First-principles data

(10-10)-oriented Li3TbBi2 surface (P-3m1, No. 164), 8.0 Å film
functional: GGA-PBEsol
density of states N(E) averaged over approximately E_F ± 0.2 eV: 1.256 states/eV per atom
degree of spin polarisation around E_F: -88.98 %
maximum local spin moment: 5.797 μ_B

BaSrIrGa (R3m), (11-20) surface, 4.3 Å film
functional: HSE
remark: doubtful
density of states N(E) averaged over approximately E_F ± 0.2 eV: 0.559 states/eV per atom

MgWRh2 (P4/mmm)
functional: GGA-PBEsol
density of states N(E) averaged over approximately E_F ± 0.4 eV: 0.601 states/eV per atom

wurtzite-stannite Cu2CdSiS4, Sn dopant on a Cu site (SnCu), 1 in 8
functional: r²SCAN
cell parameter a: 7.528 angstrom
b-axis lattice constant: 6.613 angstrom
c lattice constant: 6.382 angstrom
average distance from the impurity site to the 4 nearest atoms: 2.768 angstrom
volume change per atom: 3.917 %

Sc5AlN6 (P-3m1, No. 164), Cd dopant on a Sc site (CdSc) (site 3 of 3), 1 in 20
functional: HSE
theoretical largest energy gap near the Fermi level: 1.343 eV
theoretical E_gap (HOMO-LUMO): 0.000 eV

MgAg2Cu (I-4m2, No. 119)
functional: r²SCAN
density of states N(E) averaged over approximately E_F ± 0.2 eV: 0.280 states/eV per atom
average band velocity magnitude at E_F: 12.78 10⁵ m/s

(100)-oriented imiterite Ag2HgS2 surface, 11.6 Å film
functional: GGA-PBEsol
VBM depth below vacuum: 5.52 eV

Ba2SiS4 (P21/m, No. 11), Ga dopant on a Si site (GaSi), 1 in 4
functional: r²SCAN
ΔE_sub: 1.80 eV

CsLiHgSe2 (I-4m2)
functional: GGA-PBEsol
average electron effective mass: 0.14 m₀

(100)-oriented TaIr2Cu surface (I4/mmm, No. 139), 5.9 Å film
functional: r²SCAN
average nearest-neighbour interatomic distance: 2.631 angstrom
film thickness (nucleus to nucleus): 4.219 angstrom
minimum interatomic distance: 2.593 angstrom

Ca3Hf2TaN6 (C2/m, No. 12)
functional: GGA-PBEsol
Debye temperature from elastic constants: 596.6 K

Mn4GaAl, (100) film, about 8 Å thick ({110} on the underlying tetragonal axes), with In for the outermost Al
functional: GGA-PBEsol
remark: doubtful
net magnetization: 0.04 μB per atom

Ru3CoAl4 (I4/mmm), (100) surface, 8.3 Å film
functional: r²SCAN
density of states N(E) averaged over approximately E_F ± 0.2 eV: 0.763 states/eV per atom

YMnPt6 (P4/mmm, No. 123), Cu dopant on a Pt site (CuPt) (next to 4 Mn and 8 Pt), 1 in 24
functional: r2SCAN+rVV10
remark: doubtful: it includes the strain energy of another functional's geometry
ΔE_sub: 0.23 eV

YAu2Si2 (I4/mmm, No. 139), neutral native Au interstitial (Au(i)), 25-atom cell
functional: r²SCAN
maximum host-atom displacement Δr_max: 0.561 angstrom

TiNb3Co7Cu (R3m, No. 160), Li dopant on a Cu site (LiCu), 1 in 4
functional: HSE
density of states N(E) averaged over approximately E_F ± 0.4 eV: 0.666 states/eV per atom